Computed values

formula	system	functional	remark	quadrupole coupling C_Q of ¹¹⁵In [MHz]	field-gradient asymmetry η
am-InGaZnO4	In atom (neighbours O at 2.08, 2.14, 2.21 and 2.30 Å; H at 1.73 Å; nearest metal Zn at 3.23 Å; 1.73 Å from the defect) at interstitial H (charge -1; as H on metal; nearest metals In at 1.7 Å, Ga at 1.9 Å, Ga at 2.9 Å, In at 3.4 Å and In at 3.5 Å)	HSE06 on r²SCAN geometries	such values missed their lab check, which had only other elements; a learned potential made the glass; usually not the lowest form at this charge	-441	0.23